Simulation summary

r2SCAN+rVV10 run on α-cristobalite SiO2(101) with 4.9 single silanols per nm², band of the skeletal bend at N bonded to two C and Mo (mixed with the skeletal bend at Mo bonded to three N and O; torsion of CH3 bonded to N; one mode per cell) at the reacting site before the step O-Mo(NMe2)3* → O-MoH(NMe2)2* + MeN=CH2 (earlier: Mo(NMe2)4 binds at O-H and loses NMe2 as HNMe2), 1.6 nm² cell (remark: not checked against measurements; less sure, as it couples to atoms that were held) finished: IR intensity per cell with the field normal to the surface = 3.2 km/mol